{"compound": "amorphous InGaZnO4 surface at a coverage of 6.9 OH per nm²", "system": "surface Zn atom (bonded to 4 O; 1.9 Å below the adsorbate-free surface's top heavy atom) beside reacted SiCl4 (split into Cl3Si (on O) and Cl (on Ga)), coverage 0.86 per nm²", "method": "r²SCAN ΔSCF on r²SCAN+rVV10 geometries", "remark": "its lab check passed, but had no case like this; one small patch, and a learned potential made the glass; the surface is metastable, as it has a lower form; other products may be lower", "Zn 2p3/2 core-level shift with respect to the substrate line [eV]": 0.30, "Zn 2p3/2 CLS in the initial-state approximation, relative to the substrate peak [eV]": 0.09, "final-state relaxation term in BE(Zn 2p3/2) − BE(substrate Zn 2p3/2) [eV]": 0.21}
{"compound": "face-centered cubic metallic silver", "system": "Mg substitutional", "method": "DFT (PBEsol)", "remark": "this method missed its lab check", "ΔE^f (hydrostatic, ΔV/V0 = -1.5%) [meV]": 13, "ΔE^f (hydrostatic, ΔV/V0 = +1.5%) [meV]": -14, "formation energy shift under -2% in-plane biaxial strain on (111) [meV]": 9, "formation energy shift under +2% in-plane biaxial strain on (111) [meV]": -27, "formation energy relative to the unstrained crystal at -1% strain under [100] uniaxial stress [meV]": 1, "formation energy relative to the unstrained crystal at +1% strain under [100] uniaxial stress [meV]": -2}
{"compound": "InP (F-43m) with Mg on 3.7% of the In sites (7.3×10²⁰ cm⁻³)", "system": "periodic array of neutral dopants, at the undoped r2SCAN+rVV10 lattice, no spin-orbit coupling", "method": "LAK on r²SCAN geometries", "remark": "the same calculation in HSE06 missed its lab check", "calculated ΔEg (undoped host, same hole density, jellium background) [eV]": 0.011, "absorption-edge upshift ΔE (undoped host + jellium, same hole concentration p) [eV]": 0.358, "optical effective mass of the undoped host with the same number of holes in a jellium background [mₑ]": 0.558, "unscreened ħω_p (undoped host, same hole concentration in jellium) [eV]": 1.34}
{"compound": "Zr4Al3", "space_group": "P6/mmm, no. 191", "system": "substitutional Zr on the Al sublattice paired with a single Al vacancy", "method": "r2SCAN meta-GGA", "remark": "not checked against measurements; uses lower magnetic states in which it wasn't relaxed", "binding energy (Al vacancy and Zr on Al's site, isolated defects minus complex) [eV]": 0.93}
{"compound": "gas-phase ion-pair formation e⁻ + Ti(C5Me5)(OMe)2 → Ti(C5Me5)(OMe)⁺ + OCH3⁻ + e⁻", "method": "B2GP-PLYP-D3(BJ)//ωB97X-D3(BJ)", "remark": "not checked against measurements", "thermodynamic threshold energy at 0 K [eV]": 8.51}
{"compound": "clean RuAl(110) surface", "system": "Si atom (in C2H6Si; bonded to 2 C, and to 2 Ru of the surface) of reacted SiMe2Cl2 (split into C2H6Si (on Ru) and 2 × Cl (on Al and Ru)), coverage 1.00 per nm²", "method": "RPBE ΔSCF on r²SCAN+rVV10 geometries", "remark": "its lab check passed, but had no case like this; other products may be lower", "binding energy Eb of the silicon 2p3/2 level with respect to the Fermi energy after calibration to one experimental line [eV]": 99.24}
{"compound": "atomic H overlayer on the Si-Ti co-terminated (0001) face of Ti5Si3", "system": "1.44 nm² cell", "method": "optB88-vdW//rev-vdW-DF2", "remark": "not checked against measurements; its magnetic state may differ from rev-vdW-DF2's", "adsorbate formation energy averaged over the layer, 14.6 nm⁻², with the chemical potential set by H2(g) [eV]": -0.45, "adsorbate formation energy averaged over the layer, 23.6 nm⁻², with the chemical potential set by H2(g) [eV]": -0.21}
{"compound": "neutral aqueous hydrolysis of Sc(OH)2(H2O)–NHSc(OH)2(H2O) (a cluster mimicking ScN) at the Sc–N bond", "system": "3 further explicit waters, in pure water, hydrolysis", "method": "ωB97M-V/SMD//B3LYP-D4", "remark": "this method missed its lab check; the metal has fewer neighbors than in many solids, so may react far more easily than its film; the metal may hold too few waters; ωB97M-V's barriers on metals are below measured ones; forms with a further bridge, which can be much lower, were left out", "gas-phase electronic term ΔE‡_gas of the Gibbs energy of activation at 25 °C [kJ/mol]": 16.4, "continuum solvation contribution to ΔG‡ at 25 °C [kJ/mol]": 34.3, "ZPE part of the Gibbs barrier (25 °C) [kJ/mol]": -0.2, "thermal enthalpy term in the activation free energy at 25 °C [kJ/mol]": -6.3, "−TΔS‡ at 25 °C [kJ/mol]": 12.8}
{"compound": "Langmuir–Hinshelwood step MoOCl4* + Si* → MoOCl3* + SiCl* on the (110) surface of Mo precovered with 10.7 Si per nm²", "system": "1.12 nm² cell", "method": "rev-vdW-DF2", "remark": "this method missed its lab check on clean surfaces' barriers; the surface itself rearranges; an adsorbed state may be short-lived; it may split as it lands; a ligand has nearly left the adsorbed molecule; only an estimate, as no saddle converged", "Ea relative to separately adsorbed reactants [eV]": 0.88}
{"compound": "single lithium adatom on suspended monolayer TiS2 (1T polytype) without defects", "method": "r²SCAN+rVV10", "remark": "this method missed its lab check", "−ΔE_ads at the most stable site, relative to the free atom [eV]": 3.50, "energy at the penetration transition state, referenced to the free atom [eV]": -0.22, "energy of the Li atom at its global minimum site, bulk Li as reference [eV]": -1.88, "relative energy of the pass-through transition state (zero: Li atom in its bulk) [eV]": 1.40}
{"compound": "adsorbed CH3N(CH3)CH2CH2NCH3 on Ni/Si-terminated NiSi(111)", "method": "rev-vdW-DF2", "net Bader charge of the adsorbate [e]": -0.73, "ΔΦ_ads at an area of 1.16 nm² per adsorbate [eV]": -1.29, "highest harmonic vibrational frequency of the adsorbate [cm-1]": 3042}
{"compound": "diamond cubic elemental silicon", "space_group": "Fd-3m, no. 227", "system": "vacancy–Cl complex (V_Si–Cl_i), in its lowest form at each charge", "method": "HSE06 hybrid DFT", "remark": "a charge isn't stable at this strain", "strain-induced change in formation energy of the defect in charge state +2 with the Fermi level at the valence band maximum, most favourable orientation, (001) biaxial strain of -2% [meV]": 256, "strain-induced change in formation energy of the defect in charge state +2 with the Fermi level at the valence band maximum, most favourable orientation, (001) biaxial strain of +2% [meV]": 91}
{"compound": "a-Si3N4 with 4.3 NH2/nm² and 4.3 NH/nm²", "system": "MoF6 adsorbed on a full inhibitor layer of acetic acid (bound by AcOH + NH2* → C2H3O2* + NH3; 4.3 per nm²), 1.16 nm² cell, gas at 10 Pa", "method": "transition-state theory on rev-vdW-DF2//r²SCAN+rVV10", "remark": "not checked against measurements; one patch of a glass that a learned potential made; the slab has a lower form; with estimated vibrations", "log10(equilibrium coverage) of the molecularly adsorbed species at 400 °C, as a fraction of sites and with reactions neglected": -8.9}
{"compound": "*CH3C(CH)OH → *CH2C(CH)OH + *H over Ni(111)", "method": "harmonic transition-state theory on optB88-vdW//rev-vdW-DF2", "remark": "the same calculation in rev-vdW-DF2 missed its lab check on barriers", "200 °C forward rate constant, log10(k/s⁻¹)": 5.8, "300 °C forward rate constant, log10(k/s⁻¹)": 7.0, "400 °C forward rate constant, log10(k/s⁻¹)": 7.8, "log10(k_rev/s⁻¹) at 300 °C, per site at unit coverages": 6.5}
{"compound": "the reaction CCN* → CN* + C* on Al-terminated γ-TiAl(110)", "method": "rev-vdW-DF2", "remark": "this method missed its lab check", "forward barrier Ea,fwd, referenced to the adsorbed reactant [eV]": 1.11}
{"compound": "c-diindium trioxide", "system": "N–Si complex (N_O–Si_In), charge +1, spin 1/2, on the In site with 6 O at a mean 2.19 Å, about C1 symmetry, nucleus: O with 1 Si at 1.68 Å and 2 In at 2.44 to 2.45 Å, 2.86 Å from the atom with the most spin", "method": "r²SCAN on HSE06 geometries", "remark": "this charge is never the stable one; in a test radical the isotropic part was over 25% off the all-electron value", "isotropic part of the ¹⁷O hyperfine tensor [MHz]": -6.14, "¹⁷O dipolar hyperfine coupling T (A∥ = a_iso + 2T) [MHz]": -4.90}
{"compound": "clean W(110) surface", "system": "tricarbonyl(cycloheptatriene)molybdenum adsorbed on a full inhibitor layer of bis(dimethylamino)dimethylsilane (bound by SiMe2(NMe2)2 → SiC4H12N* + C2H6N*; 1.3 per nm²), less one molecule per cell,, 1.48 nm² cell, gas at 10 Pa", "method": "transition-state theory on optB88-vdW//r²SCAN+rVV10", "remark": "not checked against measurements; the adsorbed molecule has taken so much charge that it has all but reacted; with estimated vibrations", "log10(equilibrium coverage) of the molecularly adsorbed species at 250 °C, as a fraction of sites and with reactions neglected": 0.0}
{"compound": "amorphous sp²-bonded BN", "system": "one Ne atom, at one cell's bottleneck, in a ring of 6 B and 6 N atoms, centred 1.88 Å from the nearest atom of the undisturbed glass, closest contact Ne to B 2.17 Å", "method": "r²SCAN+rVV10", "remark": "the glass is a bond-switching model", "hop length [Å]": 4.7, "largest net host-atom displacement for the hop across the barrier [Å]": 0.3, "ΔE‡ for that one hop from the shallower to the deeper site (coarser settings) [eV]": 1.43, "Em of that single hop from its lower-energy site (coarser settings) [eV]": 2.77}
{"compound": "clean alpha-Al2O3 (0001)", "system": "ordered monolayer of the thiol C12H26S (R-SH → RS* + H*, R = dodecyl, H* on a surface anion), 3.41 molecules per nm², 2 per cell", "method": "rev-vdW-DF2", "remark": "this kind of calculation missed its lab check; such tilts were far too large", "average tail tilt angle from the surface normal [degrees]": 53}
{"compound": "a-TiO2 with a surface OH coverage of 4.1 per nm²", "system": "reaction O-[C6H11]* + Hf(NMe2)4 → O-Hf(NMe2)3* + [C6H11]NMe2 (Hf(NMe2)4 = tetrakis(dimethylamido)hafnium) at a full inhibitor layer of 3-hexyne (bound by hexyne + H* → C6H11*; 2.7 per nm²), 1.46 nm² cell", "method": "r²SCAN+rVV10", "remark": "one patch of a glass that a learned potential made", "C–N distance between the reacting atoms in the transition state [Å]": 1.48, "Hf–O distance between the reacting atoms in the transition state [Å]": 2.07, "C–O distance between the reacting atoms in the transition state [Å]": 1.84, "Hf–N distance between the reacting atoms in the transition state [Å]": 2.66}
{"compound": "trimethyl(pyrrolidino)silane adsorbed on Ru(0001), with a full layer of H in fcc hollows", "system": "coverage 0.99 per nm², intact", "method": "r²SCAN+rVV10", "remark": "not checked against measurements", "adsorption energy E_ads (negative = exothermic) [eV]": -0.80}
{"compound": "gaseous TeMe(NHMe)", "system": "name: methyl(methylamido)tellurium", "method": "ωB97X-D3(BJ)", "Te–C distance (center to ligand) [Å]": 2.133, "r(Te-N) [Å]": 2.004, "C–Te–N angle [degrees]": 99}
{"compound": "isolated neutral N–Se diatomic system", "system": "lowest electronic state found, the interaction energy over the bare nuclei's repulsion", "method": "scalar-relativistic r²SCAN", "remark": "not checked against measurements", "screening function at an interatomic distance of 0.4 Å": 0.111, "screening function at an interatomic distance of 0.45 Å": 0.0897, "screening function at an interatomic distance of 0.5 Å": 0.0730, "screening function at an interatomic distance of 0.6 Å": 0.0502, "screening function at an interatomic distance of 0.7 Å": 0.0355, "screening function at an interatomic distance of 0.8 Å": 0.0248}
{"compound": "diamond-cubic Ge", "space_group": "Fd-3m", "system": "W on Ge's site, neutral, 2 unpaired electrons, 1e20 defects/cm³", "method": "PBEsol (partly with r²SCAN force constants) + T-matrix and Boltzmann transport", "remark": "the same calculation in r2SCAN missed its lab check; leaves out scattering by the defect's spin or reorientation; from a small supercell, whose images affect the defect strongly; the host's gap nearly or wholly closes in this functional", "average phonon-defect scattering rate at 0.5 THz [ns⁻¹]": 0.11, "average phonon-defect scattering rate at 1 THz [ns⁻¹]": 2.7, "average phonon-defect scattering rate at 1.5 THz [ns⁻¹]": 90, "average phonon-defect scattering rate at 2 THz [ns⁻¹]": 110, "average phonon-defect scattering rate at 3 THz [ns⁻¹]": 66, "average phonon-defect scattering rate at 4 THz [ns⁻¹]": 16}